{"formula": "the gas-phase dissociative electron attachment e⁻ + BH → B + H⁻", "xc": "r2SCAN-D4//ωB97X-D3(BJ)", "remark": "not checked against measurements", "thermodynamic threshold (T = 0 K) [eV]": 2.61}
{"formula": "hydroxylated α-Al2O3(0001) slab carrying 15.3 bridging OH groups per square nanometer of surface", "case": "C atom (in C2H5Zn; bonded to 3 H and C) of the adsorbed product of the step O-H* + ZnEt2 → O-ZnEt* + C2H6, surface coverage 0.73 nm⁻²", "xc": "r2SCAN+rVV10", "remark": "the product may have lower forms", "d(C–H) [Å]": 1.10, "bond length d(C-C) [Å]": 1.53, "height above the topmost non-hydrogen atom of the adsorbate-free surface [Å]": 3.3}
{"formula": "the gas-phase reaction BCl2(OSiH3) → BCl2 + OSiH3", "xc": "ωB97M(2)//PBE0-D3(BJ)", "remark": "not checked against measurements", "bond-breaking enthalpy at 298 K [kJ mol⁻¹]": 627.0}
{"formula": "bare Pt(111) slab", "case": "tetrakis(dimethylamido)hafnium adsorbed on a full inhibitor layer of ethanol (bound by EtOH → C2H5O* + ½ H2; 4.2 per nm²), less one molecule per cell,, slab cell with a surface area of 1.67 nm²", "xc": "r2SCAN+rVV10", "remark": "not checked against measurements", "molecular E_ads, negative for exothermic adsorption [eV]": -1.56}
{"formula": "heavily Te-doped 4H-SiC (P6_3mc) with 6.25% substitution on the Si sublattice (3.0×10²¹ cm⁻³)", "case": "ordered array of neutral impurities on quasi-cubic (k) sites, 4 nearest-neighbor C, pure host's r2SCAN lattice, local symmetry C1h, spin-orbit coupling neglected", "xc": "LAK on r2SCAN geometries", "remark": "not checked against measurements; its carriers are neither clearly free nor bound", "energy of the lowest VBM-derived level in the doped crystal relative to the undoped VBM [eV]": -0.195, "weight of the lowest split VBM level in the spectral function [%]": 14, "doping shift ΔEv of the second-lowest-energy component of the split VB edge [eV]": -0.117, "spectral weight of the second-lowest sublevel of the split valence band edge [%]": 78}
{"formula": "amorphous indium-zinc oxide (1:1 In:Zn)", "case": "In atom (bonded to 6 O; to 5 O without the defect; 2.55 Å from the defect) at interstitial H (charge -1; as a hydroxyl; nearest metals Zn at 2.2 Å, Zn at 2.4 Å, In at 2.6 Å, In at 2.6 Å and In at 2.7 Å)", "xc": "r2SCAN", "remark": "not checked against measurements; a learned potential made the glass; metals trap two of the electrons, and in HSE06 such forms are almost never as stable as charge +1; includes a lasting rearrangement of the glass; without the cell's charged background, about 0.2 eV higher per unit of positive charge; with the core hole its sign may differ", "initial-state contribution to the In 1s binding energy shift from the average over In atoms in the defect-free film [eV]": -0.67, "initial-state In 1s core-level binding energy shift relative to the same atom in the defect-free structure [eV]": -0.43}
{"formula": "c-boron arsenide", "case": "C replacing As (C_As), charge state -1, free-carrier scattering neglected", "xc": "HSE06 (partly with r2SCAN force constants) + T-matrix and Boltzmann transport", "remark": "the same calculation in r2SCAN missed its lab check on dopants that give free carriers; from a small supercell, whose images affect the defect strongly", "concentration of defects at which the phonon thermal conductivity at 300 K falls by 10% [cm^-3]": 7e+17, "concentration of defects at which the phonon thermal conductivity at 300 K falls by 50% [cm^-3]": 7.9e+18}
{"formula": "silicon-doped tetragonal-phase Hf0.5Zr0.5O2 (P42/nmc), doping level 6.25% of cation sites", "case": "in-plane lattice fixed to the polar phase's (001) plane at -3% biaxial strain, most stable orientation of this phase, one Hf15Zr15Si2O64 special quasirandom structure", "xc": "PBEsol", "remark": "not checked against measurements; the tetragonal cell is distorted, and is tetragonal only on average", "calculated band gap (counting any defect levels) [eV]": 4.1}
{"formula": "free-standing ZrO2 slab (parent phase: monoclinic P21/c, orientation: (010), cation layers: 6)", "case": "2 HCl adsorbed on each surface per 27 Å² cell", "xc": "HSE06 on r2SCAN+rVV10 geometries", "remark": "this method missed its lab check; sensitive to the arrangement of H; the k-mesh can miss a band edge", "ionization energy (IE) from the bulk VBM to the mean vacuum level of the two faces [eV]": 9.26}
{"formula": "bare TiN(100)", "case": "Mo(C6H6)2 adsorbed, 1.16 nm² cell", "xc": "transition-state theory on r2SCAN+rVV10", "remark": "not checked against measurements; a structure isn't fully relaxed", "activation energy for molecular desorption from the Arrhenius equation at 250 °C [eV]": 0.81, "log10 of the pre-exponential factor for molecular desorption in s⁻¹ at 250 °C": 16.1, "log10 of the molecular desorption rate constant in s⁻¹ at 150 °C": 6.4, "log10 of the molecular desorption rate constant in s⁻¹ at 250 °C": 8.3, "log10 of the molecular desorption rate constant in s⁻¹ at 350 °C": 9.5, "log10 of the molecular desorption rate constant in s⁻¹ at 450 °C": 10.4}
{"formula": "S adsorbed on clean Ni(111), coverage 14.4 nm⁻²", "case": "reaction H2S(g) → S(surface) + H2(g), A = 0.62 nm² per surface cell", "xc": "r2SCAN+rVV10", "remark": "this method missed its lab check; a rebuilt layer, which a real surface needn't reach", "average reaction energy from zero to this coverage [eV]": -1.18}
{"formula": "bare Mo(110) slab", "case": "methoxo(methyl)bis(methylcyclopentadienyl)hafnium adsorbed, slab cell with a surface area of 1.12 nm²", "xc": "transition-state theory on optB88-vdW//r2SCAN+rVV10", "remark": "not checked against measurements; crowded by its periodic images; the adsorbed molecule has a nearly broken bond", "activation energy for molecular desorption from the Arrhenius equation at 250 °C [eV]": 2.47, "log10 of the molecular desorption rate constant in s⁻¹ at 150 °C": -8.3, "log10 of the molecular desorption rate constant in s⁻¹ at 250 °C": -2.7, "log10 of the molecular desorption rate constant in s⁻¹ at 350 °C": 1.1, "log10 of the molecular desorption rate constant in s⁻¹ at 450 °C": 3.8}
{"formula": "regular Al-O bond near the interface of amorphous Al2O3 on β-Ga2O3(-201)", "case": "1.7 Å into the amorphous Al2O3 from interface 1, total charge 0, reaction: among the atoms of Al-O + H2, a step that breaks Al-O and forms Al-H", "xc": "r2SCAN", "remark": "one path at one site in one model; an end point may not be fully relaxed; not checked against measurements", "final-state energy, EFS, with the bare neutral site and H2 in the gas phase as the energy zero [eV]": 2.16}
{"formula": "low-density non-crystalline InGaZnO4 (mass density 5.53 g/cm³)", "case": "O atom (bonded to 3 In and 1 Zn at 2.10 to 2.18 Å), quenched structure 3, no defects", "xc": "r2SCAN", "remark": "such values missed their lab check; a learned potential made the glass; the sign means little, as η is near 1", "C_Q(¹⁷O) [MHz]": -3.12, "electric-field-gradient (EFG) asymmetry η": 0.92}
{"formula": "α-cristobalite SiO2(101) slab with single (Q3) silanols at a coverage of 4.9 nm⁻²", "case": "Se atom (in C6H17HfN2Se; bonded to H and Hf; accepting an H bond from O) of the adsorbed product of the step O-Hf(NEtMe)3* + H2Se → O-Hf(NEtMe)2(SeH)* + HNEtMe (earlier: Hf(NEtMe)4 binds at O-H and loses NEtMe as HNEtMe), surface coverage 0.61 nm⁻²", "xc": "HSE06 ΔSCF on r2SCAN+rVV10 geometries", "remark": "not checked against measurements; the product may have lower forms", "Se 3d5/2 CLS relative to Se coordinated to 2 H in an isolated H2Se molecule [eV]": -2.47}
{"formula": "regular network Al-O bond near the interface of a-InGaZn4O7 with an a-Al2O3 overlayer", "case": "2.9 Å into the amorphous Al2O3 from interface 1, total charge 0, reaction: Al-O + H2O → Al-OH + H-O", "xc": "r2SCAN", "remark": "one path at one site in one model; the bonds that change differ from those named; more than one step, with one saddle converged; only H's modes are counted, with one too many at the saddle; not checked against measurements", "vibrational zero-point term in the forward activation barrier for ¹H [eV]": 0.010, "change in forward barrier height due to zero-point energy, deuterated [eV]": 0.007, "ZPE correction to the reverse activation energy (H) [eV]": 0.020, "zero-point correction to the reverse barrier with deuterium [eV]": 0.014, "ZPE correction to ΔE_rxn with ordinary hydrogen (protium) [eV]": -0.010, "difference in zero-point energy between products and reactants, with deuterium [eV]": -0.007}
{"formula": "rutile-phase TiO2 containing 1 Y and 1 Ta in place of Ti atoms per 16 formula units", "case": "lowest-energy arrangement identified, zero stress, space group Cm (No. 8), axes of the ideal rutile cell with a ≤ b", "xc": "LDA", "remark": "not checked against measurements; the rutile cell can't hold a distortion that may lower it; functionals disagree on how polar it is; the cell is polar, so this may be a frozen ferroelectric's response; undoped rutile TiO2 comes out much too soft; includes local shifts around the defects", "ionic polarisation (point-charge model, formal valences) [μC/cm²]": 3.9}
{"formula": "HZO", "sg": "#7", "case": "Y–H complex (Y_Zr–H_i), polar orthorhombic phase, Hf and Zr in alternate (001) planes, charge 0, atom: Y with 7 O at 2.15 to 2.41 Å and 1 H at 2.42 Å, part of the defect", "xc": "PBEsol ΔSCF on r2SCAN geometries", "remark": "such values missed their lab check, which had only other elements", "Y 3d BE shift referenced to the yttrium-on-hafnium defect with charge -1 [eV]": 0.22}
{"formula": "amorphous hydrogenated silicon carbonitride (a-SiCN:H) containing 21 at.% hydrogen (Si46N32C26H28 model)", "case": "reaction Si-C + NH3 → Si-NH2 + H-C of one molecule with one Si-C bond, for a representative 1.91 Å bond between the Si under attack (bound to 2 N, 2 C) and the leaving-group C (bound to 4 Si, at 98°, 118° and 137° to the bond)", "xc": "rev-vdW-DF2 on r2SCAN+rVV10 geometries", "remark": "not checked against measurements; the glass is a bond-switching model; this glass's gap and easiest reactions may be those of defects", "E(pre-reaction complex) − E(empty glass) − E(free molecule) [eV]": -0.47}
{"formula": "dissociative electron attachment to gas-phase RuCl2Br yielding RuCl2⁻ + Br", "xc": "B2GP-PLYP-D3(BJ)//ωB97X-D3(BJ)", "remark": "not checked against measurements", "thermodynamic threshold (T = 0 K) [eV]": -0.67}
{"formula": "S substituting for Si at the coincidence interface of Si-terminated CoSi2(111) with bcc Ta(110)", "case": "substituting on the most compressed Si site, one solute atom per 1.22 nm², matched at 5:8 surface cells, rotated by 24.7°, Ta strained by 0.5% and -1.5%", "xc": "r2SCAN", "remark": "not checked against measurements; an idealized interface, with no sites tried inside the Ta", "bulk-to-segregation-site energy difference for the solute, substitutional in bulk CoSi2 as reference (negative = exothermic segregation) [eV]": 0.30}
{"formula": "gallium(III) nitride", "case": "Y replacing Ga (Y_Ga), defect charge q = 0, n_def = 1 × 10^20 cm^-3, orientation-averaged", "xc": "PBEsol (partly with r2SCAN force constants) + T-matrix and Boltzmann transport", "remark": "the same calculation in r2SCAN missed its lab check; from a small supercell, whose images affect the defect strongly", "phonon heat conductivity at a temperature of 200 K [W m-1 K-1]": 167, "phonon heat conductivity at a temperature of 400 K [W m-1 K-1]": 94.8, "phonon heat conductivity at a temperature of 600 K [W m-1 K-1]": 67.0}
{"formula": "Y(SiH3)Cl⁺ + Cl + 2e⁻ channel in electron ionization of gaseous Y(SiH3)Cl2", "xc": "r2SCAN-D4//ωB97X-D3(BJ)", "remark": "not checked against measurements", "thermodynamic threshold (T = 0 K) [eV]": 11.68}
{"formula": "H–Si(110) (every top-layer Si singly H-terminated)", "case": "reaction Si-H* + BCl3 → Si-BCl2* + HCl, slab cell with a surface area of 1.25 nm²", "xc": "ωB97M-V//r2SCAN+rVV10", "remark": "r2SCAN+rVV10 missed its lab check on barriers", "ETS − EIS, with the adsorbed state as initial state (IS) [eV]": 2.25, "ΔETS (vs. separated reactants) [eV]": 1.91}